DFT results

Crystal; System; Functional; Remark; Result
2×1-reconstructed Si(100) with both atoms of each dimer terminated by one H apiece; reaction MoOF4 → MoOF3* + F* (opening one of the surface's Si-Si bonds), surface cell area 1.18 nm², p = 10 Pa; transition-state theory on r²SCAN+rVV10; "this method missed its lab check on sticking probabilities; a lower path may exist; a spin crossing wasn't calculated; a structure isn't fully relaxed; an electron probably moves on adsorption; the product can fall back, so it assumes a further step that takes 1 s; with estimated vibrations"; "log10 of the net rate per site in s⁻¹, ignoring competing reactions (150 °C) -8.7; log10 of the net rate per site in s⁻¹, ignoring competing reactions (250 °C) -9.1; log10 of the net rate per site in s⁻¹, ignoring competing reactions (350 °C) -9.6; log10 of the net rate per site in s⁻¹, ignoring competing reactions (450 °C) -10.1"
Si0.5Ge0.5(100)-(2×1), with one Cl on each dimer atom; reaction GeH4 → GeH3* + H*, 1.22 nm² cell; r²SCAN+rVV10; "not checked against measurements; one random arrangement of the alloy"; reaction energy (from the separated reactants to the adsorbed products) 0.32 eV